{"compound": "HfSSe", "space_group": "P21/m", "method": "PBE+D3(BJ)", "electron effective mass [electron masses]": 0.65}
{"compound": "trigonal ZrSnS4", "space_group": "P3m1, trigonal", "system": "As-for-S substitution (AsS) (site 4 of 4), 1 in 16", "method": "DFT-LDA", "remark": "doubtful: the moment doesn't fit the electron count, so bands are partly filled on this k-mesh", "net spin moment of the cell [μB]": 0.779, "largest spin moment on one atom [μB]": 0.149}
{"compound": "cubic WO3", "system": "neutral H interstitial defect (H_i), 32-atom cell", "method": "revPBE", "net spin moment of the cell [μB]": 1, "largest spin moment on one atom [μB]": 0.892}
{"compound": "rhombohedral KInS2", "space_group": "R-3m, rhombohedral", "method": "GGA-PBE", "theoretical band gap [eV]": 1.8}
{"compound": "trigonal Pb2SnSe3", "space_group": "P-3m1, trigonal", "system": "(11-20) facet, 4.3 Å film", "method": "revTPSS", "remark": "doubtful: it includes the strain energy of another functional's geometry", "surface energy [J/m²]": 0.2}
{"compound": "orthorhombic LuGaB4", "space_group": "Cmmm, orthorhombic", "method": "r²SCAN", "highest zone-centre vibration of the computed cell [cm⁻¹]": 978.2}
{"compound": "GeSi2N4", "space_group": "P21/m", "system": "C substituting for N (site 3 of 4), 1 in 16", "method": "DFT-LDA", "net spin moment of the cell [μB]": 1, "largest spin moment on one atom [μB]": 0.346}
{"compound": "CuInSe2", "space_group": "R3m", "method": "GGA-PBE", "lattice constant a [Å]": 4.157, "lattice constant c [Å]": 20.40}
{"compound": "monoclinic CoGe", "space_group": "C2/m, monoclinic", "system": "(100) facet, 17.4 Å film", "method": "GGA-PBEsol", "work function [eV]": 4.3}
{"compound": "tetragonal Zr3Ga2", "space_group": "P4/mbm, tetragonal", "system": "(100) facet, 3.6 Å film", "method": "GGA-PBEsol", "density of states within about 0.2 eV of the Fermi level [states/eV per atom]": 1.579}
{"compound": "orthorhombic CoNiSi", "space_group": "Pnma, orthorhombic", "system": "(001) facet, 10.5 Å film", "method": "GGA-PBE", "work function [eV]": 4.5}
{"compound": "triclinic Ti2SnSi3O12", "space_group": "P1, triclinic", "method": "GGA-PBEsol", "remark": "doubtful", "hole mass (harmonic mean over directions) [m_e]": 5.165}
{"compound": "triclinic Ag2CdHgAs2S6", "space_group": "P1, triclinic", "method": "PET-OMat-S (machine-learned potential)", "bulk modulus [GPa]": 27}
{"compound": "AlGa5P2As4", "space_group": "P1", "method": "PET-OMat-S (machine-learned potential)", "volume [Å³ per atom]": 23}
{"compound": "cubic PbCl2", "space_group": "Fm-3m, cubic", "system": "neutral Cl monovacancy (VCl), 24-atom cell", "method": "GGA-PBEsol", "theoretical widest gap near the Fermi level [eV]": 2.819, "theoretical gap between filled and empty levels [eV]": 0.000, "experiment": "undoped PbCl2 (orthorhombic, Pnma): band gap = 4.88 eV (298 K)"}
{"compound": "hexagonal Mg5Hg3", "space_group": "P63/mcm, hexagonal", "system": "Zn-for-Hg substitution (ZnHg), 1 in 12", "method": "GGA-PBE", "remark": "doubtful", "substitution energy [eV]": 0.4}
{"compound": "trigonal NbSiC2", "space_group": "P3m1, trigonal", "system": "Ga-for-Si substitution (GaSi) (site 2 of 2), 25% Ga", "method": "DFT-LDA", "lattice constant a [Å]": 3.211}
{"compound": "trigonal BaSi2", "space_group": "P-3m1", "system": "La substituting for Ba, 1 in 9", "method": "GGA-PBEsol", "substitution energy [eV]": -0.2}
{"compound": "RbKBaSr5", "space_group": "Amm2", "method": "DFT-LDA", "formation energy [eV per atom]": 0.1}
{"compound": "rhombohedral Mg2GeSiO6", "space_group": "R3, rhombohedral", "system": "neutral Mg monovacancy (VMg) (site 1 of 2), 40-atom cell", "method": "GGA-PBEsol", "net spin moment of the cell [μB]": 2, "largest spin moment on one atom [μB]": 0.237}
{"compound": "orthorhombic SrAg2", "space_group": "Imma, orthorhombic", "system": "(110) facet, 8.0 Å film", "method": "GGA-PBE", "density of states within about 0.2 eV of the Fermi level [states/eV per atom]": 0.465}
{"compound": "InSb", "system": "(110) facet, 14.1 Å film", "method": "GGA-PBE", "ionization energy [eV]": 4.5, "experiment": "ionisation energy = 4.77 eV (single crystal, (110) face, 300 K, p-type, 5e14 cm-3, photoelectric emission)"}
{"compound": "orthorhombic Si4CGe3", "space_group": "Amm2, orthorhombic", "method": "DFT-LDA", "remark": "doubtful: the average over energy may be far from the value at the Fermi level itself, and can even change the other way", "density of states within about 0.4 eV of the Fermi level [states/eV per atom]": 0.135}
{"compound": "ZrTiSi2", "space_group": "Pmn21", "system": "(100) surface, 7.4 Å film", "method": "GGA-PBE", "work function [eV]": 3.5}